Calculated properties

1. Ni(111) (clean surface), ordered monolayer of the phosphonic acid C12H11O3P (R-PO(OH)2 → RPO3H* + ½ H2, R = biphenyl-4-yl), 3.85 molecules per nm², 2 per cell: r2SCAN+rVV10 on rev-vdW-DF2 geometries (remark: this kind of calculation missed its lab check; such changes were mostly too negative) change in work function on coating -1.96 eV
2. rutile TiO₂, clean (110) surface, ordered monolayer of the thiol C11H24S (R-SH → RS* + H*, R = undecyl, H* on a surface anion), 5.23 molecules per nm², 2 per cell: rev-vdW-DF2 (remark: this kind of calculation missed its lab check; sensitive to the slab's thickness; such changes were mostly too negative; not every molecule is bonded to the surface; protons moved, so the layer isn't quite the equation's product) change in work function on coating (the step in the vacuum level, with no band bending) -0.98 eV